First-principles data

* LaIrCoP2 (I-4m2, #119): r2SCAN heat of formation -1.02 eV per atom
* BeZn3Se4 (P-43m, #215): PET-MAD-S 1.6 (machine-learned potential) heat of formation -0.88 eV per atom
* PbGeTeO6 (P312, #149): HSE06 heat of formation -1.31 eV per atom
* Pb2CdSTe2 (P-3m1, #164): r²SCAN+rVV10 heat of formation -0.53 eV per atom
* Sn2Ge11Si3 (Pm, #6): PET-MAD-S 1.6 (machine-learned potential) heat of formation 0.04 eV per atom
* NbCr5RuPd (Pmm2): PBEsol heat of formation 0.13 eV per atom
* Hf3Ti3GeSi2 (P-62m, #189): PET-MAD-S 1.6 (machine-learned potential) heat of formation -0.75 eV per atom
* Al5P4As (Cm, #8): TM (remark: doubtful: it includes the strain energy of another functional's geometry) heat of formation -0.50 eV per atom
* RhNi4Al5 (P4/mmm, #123): MACE-MPA-0 (machine-learned potential) heat of formation -0.74 eV per atom
* Ti3WAl2C2 (P3m1, #156): MACE-MPA-0 (machine-learned potential) heat of formation -0.61 eV per atom
* Ti5Pt5Ge3Si2 (R3m, #160): PBEsol heat of formation -0.93 eV per atom
* Sr2IrPtSn4 (Amm2, #38): SevenNet-l3i5 (machine-learned potential) heat of formation -0.66 eV per atom
* Zr2Ti4TaMoGe4 (I4mm, #107): optB88-vdW (remark: doubtful: it includes the strain energy of another functional's geometry) heat of formation -0.50 eV per atom
* Sb2Te2SeS (P-1, #2): SOGGA heat of formation -0.12 eV per atom
* ZrTi4Mn (C2/m, #12): HSE06 heat of formation 0.18 eV per atom
* CaYTeSe (R3m): PET-OMAD-S (machine-learned potential) heat of formation -1.71 eV per atom
* L12 NbIr3: PET-MAD-S 1.6 (machine-learned potential) heat of formation -0.67 eV per atom
* RbKAuAs (Ama2, #40): LDA (remark: doubtful: it includes the strain energy of another functional's geometry) heat of formation -0.50 eV per atom
* RuRh4Pt4 (I4/mmm, #139): PET-OMat-S (machine-learned potential) heat of formation -0.03 eV per atom
* Mg4ZnGa (P4/mmm, #123): HSE06 (remark: doubtful: it includes the strain energy of another functional's geometry) heat of formation -0.04 eV per atom
* Cd2ZnSe3 (Imm2): LDA (remark: doubtful: it includes the strain energy of another functional's geometry) heat of formation -0.55 eV per atom
* NaSr3PbB3N6 (R-3m, #166): PBEsol heat of formation -0.86 eV per atom
* Sr2MgZnBi4 (I-4m2, #119): r²SCAN+SOC (remark: doubtful: it includes the strain energy of another functional's geometry) heat of formation -0.61 eV per atom
* Ta5W4Cu (P4/mmm): HSE06 (remark: doubtful: it includes the strain energy of another functional's geometry) heat of formation -0.02 eV per atom